DFT results

Task: estimate the r2SCAN, against HSE06's band edges result for sulfur in an interstitial position in tetragonal Y3Si6N11 (P4bm, No. 100).
Answer: donor level below the CBM 2.72 eV, acceptor level above the VBM 2.59 eV and depth of the deepest CTL from the closest band edge 1.71 eV

Task: estimate the r2SCAN, against HSE06's band edges result for interstitial N in Sc2O3 (R-3c).
Answer: donor level below the CBM 3.83 eV, acceptor level above the VBM 2.70 eV and depth of the deepest CTL from the closest band edge 2.70 eV

Q: What does r2SCAN, against HSE06's band edges give for silver in an interstitial position in triclinic CaSi2O5 (P-1, No. 2)?
A: The donor level below the CBM is 1.87 eV, the acceptor level above the VBM is 5.07 eV and the depth of the deepest CTL from the closest band edge is 1.87 eV.

Task: estimate the r2SCAN, against HSE06's band edges result for silver in an interstitial position in tetragonal dysprosium niobium oxide (DyNbO4) (I41/a, No. 88) (remark: 4f levels left out).
Answer: donor level below the CBM 1.13 eV, acceptor level above the VBM 4.69 eV and depth of the deepest CTL from the closest band edge 1.55 eV